Calculated properties

crystal, space group, system, functional, result
rhombohedral BiInPb₂, R3̄m, -, r2SCAN, calculated band gap 0.00 eV
orthorhombic AgCuSn, Pnma, -, r2SCAN, net magnetic moment μ 0.00 μB/atom
rhombohedral InLi₂Mg₂, R3̄m, -, r2SCAN, cell volume per atom 19.6 Å³ per atom
orthorhombic Bi₃Br₂O₄Tl, Amm2, -, r2SCAN, calculated band gap 1.90 eV
tetragonal ClF₄Rb, I4/mcm, -, r²SCAN+rVV10, net magnetic moment μ 0.00 μB/atom
ThScIn2Sn4, P4/mmm, no spin, r²SCAN+rVV10, cell volume per atom 24.8 Å³ per atom
orthorhombic CrHgO₄, Pmn2₁, -, r²SCAN+rVV10, net magnetic moment μ 0.00 μB/atom
rhombohedral HfSe₂, R3̄m, -, "a calculation of effective masses (r²SCAN on HSE06+D3's structure, without spin-orbit coupling)", "⟨mh*⟩ 0.47 m_e; m*_DOS,e 1.15 m_e; smallest principal value of the conduction-band effective mass tensor 0.31 m_e; electron effective mass in the heaviest direction 0.60 m_e; energy of the next band above the CBM at the same k-point, relative to the CBM 3.17 eV; valence-band DOS effective mass 1.29 m_e"
orthorhombic IrSbSe, Pmn2₁, temperature: 300, "Boltzmann equation in PET-MAD, on a structure that the potential relaxed and DFT didn't", "proportion of lattice thermal conductivity due to interband phonon tunnelling at 300 K (Boltzmann transport, machine-learned interatomic potential) 0.0 %; fraction of the scattering of heat-carrying phonons arising from four-phonon (4ph) processes at 300 K in a Boltzmann transport calculation with a machine learning interatomic potential (MLIP) 2 %; phonon mean free path at 50% cumulative lattice thermal conductivity at 300 K (BTE, machine-learning potential) 112.2 nm"
PbSn2SeS2, I4/mmm, -, r²SCAN+rVV10, net magnetic moment μ 0.00 μB/atom
cubic MoZn₃, Pm3̄m, -, r2SCAN, net magnetic moment μ 0.00 μB/atom
tetragonal Ba₂CuLuO₄, P4/mmm, -, r2SCAN, high-frequency relative permittivity 4.26; min ω_opt(Γ) 52 cm⁻¹; frequency of the highest optical mode at the Γ point (LO–TO splitting included) 741 cm⁻¹; mean infrared-active phonon frequency 78 cm⁻¹